compound, space group, case, functional, result, experimental value
ordered CdS0.5Se0.25Te0.25, P3m1, -, PET-OMat-S (machine-learned potential), frequency of the lowest Γ-point optical mode (negative values denote imaginary frequencies) 26.34 cm^-1, -
TiAl, P-6m2, at 12 GPa, SevenNet-0 (machine-learned potential), frequency of the lowest Γ-point optical mode (negative values denote imaginary frequencies) 141.9 cm^-1, -
β-tridymite SiO2, P63/mmc, -, RPBE, frequency of the lowest Γ-point optical mode (negative values denote imaginary frequencies) -113.7 cm^-1, -
NiBrI, -, 2D form, PET-OMat-S (machine-learned potential), frequency of the lowest Γ-point optical mode (negative values denote imaginary frequencies) 81.67 cm^-1, -
ordered AlP0.6As0.4, R3m, "uniaxial [0001] strain of +2%, laterally clamped", DFT-PBE, frequency of the lowest Γ-point optical mode (negative values denote imaginary frequencies) 61.27 cm^-1, -
Co3IrSi4, R3, -, PET-OMat-S (machine-learned potential), frequency of the lowest Γ-point optical mode (negative values denote imaginary frequencies) 121.1 cm^-1, -
BaAl2ZrO6, I-42m, -, SevenNet-0 (machine-learned potential), frequency of the lowest Γ-point optical mode (negative values denote imaginary frequencies) -210.8 cm^-1, -
Ag2ZnO2, P21/c, -, MACE-MPA-0 (machine-learned potential), frequency of the lowest Γ-point optical mode (negative values denote imaginary frequencies) 32.56 cm^-1, -
wurtzite GaAs, P6_3mc, uniaxial [0001] strain of +0.75%, GFN1-xTB (tight binding), frequency of the lowest Γ-point optical mode (negative values denote imaginary frequencies) 47.86 cm^-1, -
LiFeAsO4, I-4, -, PET-OMat-S (machine-learned potential), frequency of the lowest Γ-point optical mode (negative values denote imaginary frequencies) 144.1 cm^-1, -
Tl2ClI, Amm2, -4.5% uniaxial strain along [100], MACE-MPA-0 (machine-learned potential), frequency of the lowest Γ-point optical mode (negative values denote imaginary frequencies) -33.42 cm^-1, -
half-Heusler YPdBi, -, -, PET-MAD-S 1.6 (machine-learned potential), frequency of the lowest Γ-point optical mode (negative values denote imaginary frequencies) 126.8 cm^-1, -
ScPO4, I-4, +1.6% equibiaxial strain in (001), PET-OMAD-S (machine-learned potential), frequency of the lowest Γ-point optical mode (negative values denote imaginary frequencies) 53.46 cm^-1, -
CoAl2, P-3m1, -, PET-OMat-S (machine-learned potential), frequency of the lowest Γ-point optical mode (negative values denote imaginary frequencies) 162.7 cm^-1, -
cubic BaZrO3, -, initial symmetry R3m, DFT-PBEsol, frequency of the lowest Γ-point optical mode (negative values denote imaginary frequencies) 88.61 cm^-1; mean electronic dielectric constant ε∞ 4.934; mean long-wavelength refractive index 2.221; birefringence (ne − no) 0.000, electronic permittivity 4
BN, Fmm2, "biaxially strained by -3.6% in the (010) plane, cell otherwise fixed", GFN1-xTB (tight binding), frequency of the lowest Γ-point optical mode (negative values denote imaginary frequencies) 571.5 cm^-1, -